[rVV10] tantalum diboride (TaB2) (space group I4_1/amd, tetragonal) (remark: doubtful: it includes the strain energy of another functional's geometry): formation energy from the elements = -0.5 eV per atom [experimental value: TaB2 (hexagonal, P6/mmm): formation enthalpy = -209.3 kJ/mol]
[EAM (force field)] Ti4Mo2CoNi (space group I4/mmm, tetragonal): bulk modulus K = 141 GPa
[hybrid DFT (HSE06)] Hf5In (space group P4/mmm), (110) surface, 4.4 Å film: calculated band gap E_g = 0.0 eV
[DFT (r2SCAN)] Mg2SnSiAs4 (space group I-4), (100) surface, 9.0 Å film: surface formation energy = 0.9 J m⁻²